Compound, Space group, System, Functional, Result
B2 NiMn, Pm-3m, "W substituting for Mn, 1 in 16", r2SCAN, length of lattice vector a 2.925 Å; mean dopant-site bond length (CN = 8) 2.524 Å; relative change in volume per atom 0.618 %
Al₉Ag₂Ca₃, "C2/m, monoclinic", -, r2SCAN, length of lattice vector a 13.55 Å; lattice parameter b 9.864 Å; c-axis lattice parameter 4.431 Å
WCuBa₂O₆, "I4/mmm, tetragonal", -, r2SCAN, length of lattice vector a 5.543 Å; c-axis lattice parameter 8.779 Å
cubic SrTiO3, Pm-3m, "Er substituting for Sr, 1 in 8", PBEsol, length of lattice vector a 3.885 Å
Be2CdSe3, Fdd2, "Cl substituting for Se (next to 3 Be and 1 Cd), 1 in 12", r2SCAN, length of lattice vector a 8.053 Å; lattice parameter b 23.31 Å; c-axis lattice parameter 10.60 Å; mean dopant-site bond length (CN = 4) 2.639 Å; relative change in volume per atom 0.897 %
NbHf₂C₃, "P3̄m1, trigonal", -, r2SCAN, length of lattice vector a 3.237 Å; c-axis lattice parameter 7.933 Å
Pb₆STe₄Se, "Cm, monoclinic", -, HSE06, length of lattice vector a 23.38 Å; lattice parameter b 4.499 Å; β (conventional cell) 109.4 deg; average distance between Te and its 6 nearest neighbours 3.241 Å; average distance between Se and its 6 nearest neighbours 3.121 Å
Ge₃SSeTe, "P1, triclinic", -, HSE06, length of lattice vector a 3.966 Å; lattice parameter b 8.435 Å; c-axis lattice parameter 9.345 Å
La2Au3ZnGa4, P-4m2, "In substituting for Ga (site 1 of 3), 1 in 16", r2SCAN, length of lattice vector a 4.398 Å; c-axis lattice parameter 10.72 Å; mean dopant-site bond length (CN = 4) 2.721 Å; relative change in volume per atom 0.946 %
Bi₂AcLi₂K, "P3̄m1, trigonal", -, HSE06, length of lattice vector a 4.896 Å; c-axis lattice parameter 9.230 Å; ρ_calc 6.048 g/cm³; nearest-neighbor distance averaged over all atoms 3.081 Å; min. internuclear distance 2.842 Å
CdPb₂S₃, "Imm2, orthorhombic", -, r2SCAN, length of lattice vector a 4.186 Å; lattice parameter b 17.16 Å; c-axis lattice parameter 4.266 Å; ρ_calc 6.753 g/cm³; nearest-neighbor distance averaged over all atoms 2.665 Å; min. internuclear distance 2.602 Å
InB4Sb5, Cm, "Ge substituting for B (site 2 of 2), 1 in 12", r2SCAN, length of lattice vector a 6.822 Å; lattice parameter b 19.71 Å; c-axis lattice parameter 3.912 Å; mean dopant-site bond length (CN = 4) 2.626 Å; relative change in volume per atom 3.471 %